Computed values

rhombohedral NaTmS2 (R-3m, no. 166), for T = 300 K by r2SCAN meta-GGA → cutoff frequency for 50% of the phonon heat transport 68 cm^-1, cutoff frequency for 90% of the phonon heat transport 137 cm^-1
monoclinic Ca3Ga2P4 (C2/c, no. 15), for T = 600 K by r2SCAN meta-GGA → cutoff frequency for 50% of the phonon heat transport 48 cm^-1, cutoff frequency for 90% of the phonon heat transport 173 cm^-1
AlWO4 (Cmmm), at 600 K by r2SCAN+U → cutoff frequency for 50% of the phonon heat transport 102 cm^-1, cutoff frequency for 90% of the phonon heat transport 347 cm^-1
Sr3TeO6 (P21/c), at 600 K by r2SCAN meta-GGA → cutoff frequency for 50% of the phonon heat transport 50 cm^-1, cutoff frequency for 90% of the phonon heat transport 179 cm^-1